Calculated properties

Calculations on lead zinc sulfide (Pb3ZnS4) [No. 166] with r2SCAN+SOC (remark: doubtful: it includes the strain energy of another functional's geometry) yield an E_f of -0.54 eV per atom.
Calculations on Z-phase TaCrN [P4/nmm] with RPA@r2SCAN yield an E_f of -0.84 eV per atom.
With r2SCAN+rVV10, we obtain for Ac2SeTeF2 [P-3m1] an E_f of -3.32 eV per atom.
Calculations on K2PtI3Br [Amm2] with DFT (PBEsol) yield an E_f of -1.09 eV per atom.
With DFT-LDA, we obtain for V4C2GaSn [No. 187] (remark: doubtful: it includes the strain energy of another functional's geometry) an E_f of -0.47 eV per atom.
Calculations on Pb2SO [Pmma] with MACE-MPA-0 (machine-learned potential) yield an E_f of -0.67 eV per atom.
With HSE06 hybrid DFT, we obtain for SnGeC10 [P3m1] (remark: doubtful: it includes the strain energy of another functional's geometry) an E_f of 0.95 eV per atom.
Calculations on Cr5NiSe8 [P2/m] with r2SCAN meta-GGA yield an E_f of -0.74 eV per atom.
Calculations on lithium silver lead sulfide (LiAgPb2S3) [No. 8] with rMS-RPBEl (remark: doubtful: it includes the strain energy of another functional's geometry) yield an E_f of -0.47 eV per atom.
With r2SCAN meta-GGA, we obtain for Fe2Co intermetallic [No. 139] an E_f of -0.18 eV per atom.
With r2SCAN meta-GGA, we obtain for La4Al3 intermetallic [No. 148] an E_f of -0.32 eV per atom.
Calculations on a 2D sheet of WSnSeS3 with HSE06 hybrid DFT (remark: doubtful: it includes the strain energy of another functional's geometry) yield an E_f of -0.24 eV per atom.
With r2SCAN-L, we obtain for IrTeBr [Pmmn] (remark: doubtful: it includes the strain energy of another functional's geometry) an E_f of -0.37 eV per atom.
Calculations on nickel palladium silicide (NiPdSi) [No. 129] with DFT (PBEsol) yield an E_f of -0.54 eV per atom.
Calculations on IrPt2PdSi4 [Pm] with DFT-LDA yield an E_f of -0.72 eV per atom.
Calculations on hafnium titanium sulfide (HfTiS4) [No. 12] with r2SCAN+D3(BJ) yield an E_f of -1.72 eV per atom.
With DFT-LDA, we obtain for RuCo2Ni2 [C2/m] (remark: doubtful: it includes the strain energy of another functional's geometry) an E_f of 0.14 eV per atom.
Calculations on aluminum arsenide (AlAs) [No. 139] with r2SCAN meta-GGA yield an E_f of -0.27 eV per atom. Measurements on AlAs (F-43m) find a formation enthalpy of -116.3 kJ/mol (298.15 K).
With PET-MAD-S 1.6 (machine-learned potential), we obtain for TiGeSe [No. 129] an E_f of -0.88 eV per atom.
Calculations on copper indium selenide (CuInSe2) [No. 166] with HSE06 hybrid DFT yield an E_f of -0.38 eV per atom. Experiment gives CuInSe2 (I-42d) a formation enthalpy of -200 kJ/mol.
Calculations on Mn5Ge [R32] with RPA@PBEsol (remark: not the ground state; doubtful: it includes the strain energy of another functional's geometry) yield an E_f of -0.02 eV per atom.
With DFT (PBEsol), we obtain for HfTi2N3 [C2/m] an E_f of -1.95 eV per atom.
With DFT-LDA, we obtain for copper cobalt lead selenide (Cu2CoPbSe4) [No. 121] (remark: doubtful: it includes the strain energy of another functional's geometry) an E_f of -0.03 eV per atom.
With r2SCAN+rVV10, we obtain for VHf3S4Te4 [No. 156] an E_f of -1.27 eV per atom.
With DFT (PBEsol), we obtain for In2Al5As4Bi3 [No. 160] an E_f of -0.11 eV per atom.
Calculations on ScPtNS [No. 123] with mBEEF yield an E_f of -0.67 eV per atom.
With r2SCAN meta-GGA, we obtain for magnesium lead zinc telluride (MgPb2Zn3Te6) [No. 25] an E_f of -0.49 eV per atom.
With optB88-vdW, we obtain for CdMg7S6Se2 [No. 156] (remark: doubtful: it includes the strain energy of another functional's geometry) an E_f of -1.54 eV per atom.
With r2SCAN meta-GGA, we obtain for In2B2As3Sb [No. 42] an E_f of 0.16 eV per atom.
Calculations on TaPt3 intermetallic [No. 225] with PBEsol+SOC yield an E_f of -0.41 eV per atom.
With PET-OMAD-S (machine-learned potential), we obtain for tin mercury sulfide (Sn3HgS4) [No. 215] an E_f of -0.13 eV per atom.
Calculations on Au2Sn3Pb intermetallic [No. 224] with HSE06 hybrid DFT yield an E_f of -0.03 eV per atom.